Calculated properties

PtAl2Br8 (space group C2/m, #12) / hybrid DFT (HSE06) / calculated smallest valence-to-conduction band separation at the same k-point: 3.34 eV